Simulation summary

When Y₃Sc₃AsS₅ (Cm) is calculated with vdW-DF2 (remark: doubtful: it includes the strain energy of another functional's geometry), the mixing enthalpy with respect to C2/m Sc₆AsS₅ and C2/m Y₆AsS₅ is 15.56 meV/atom.
When Mn substituting for Pt in L10 CoPt (P4/mmm) (25% Mn) is calculated with PBEsol+DMFT, the largest screened d-shell local moment in the paramagnetic phase is 3.914 μB and the largest instantaneous d-shell magnetic moment is 4.018 μB.
When Ge₃SiC₄ (Cm) is calculated with r²SCAN, the theoretical direct band gap is 0.233 eV.
When the Pt-Sn compound Pt₅Sn₂ (P4/mmm) is calculated with LDA (remark: doubtful: it includes the strain energy of another functional's geometry), the formation energy per atom is -0.34 eV atom⁻¹.
We ran HSE06 on a (001)-oriented surface of TiMoSi₄ (titanium molybdenum silicide) (C2/m) (21.2 Å thick layer) and found that its electronic density of states near the Fermi level (within about 0.2 eV) is 0.355 states/eV per atom.
When a (110)-oriented surface of Cu₂STe (I4̄2d) (7.7 Å thick layer) is calculated with WC (remark: doubtful: it includes the strain energy of another functional's geometry), the surface energy is 0.46 J m-2.
We ran r²SCAN on the (10-10) surface of LuRe2 (P63/mmc) (13.8 Å film) and found that its work function is 3.45 eV.
We ran LDA on the neutral hafnium vacancy (next to 1 Cu and 7 Zn) in Hf-Cu-Zn compound Hf₆CuZn₅ (C2/m) (vs. pure elements, 24 atoms/cell) (remark: doubtful: it includes the strain energy of another functional's geometry) and found that its formation energy E_f is 2.12 eV.
We ran HSE06 on a chlorine-for-sulfur substitution in Pd₃S₄ (palladium sulfide) (Fd3̄m) (1 of 32 replaced) and found that its electronic density of states near the Fermi level (within about 0.4 eV) is 0.281 states/eV per atom.
We ran PBEsol on Sc₆Ge₂N (Fm3̄m) and found that its atomic volume is 17.9 Å3/atom.
When an aluminum-for-manganese substitution in full-Heusler Co₂MnGa (1 of 8 replaced) is calculated with PET-OMat-S (machine-learned potential), the substitution energy E_sub is -0.65 eV.
We ran SevenNet-0 (machine-learned potential) on a (100)-oriented surface of UFe₂Si₂ (uranium iron silicide) (I4/mmm) (3.9 Å thick layer) and found that its surface energy is 1.88 J m-2.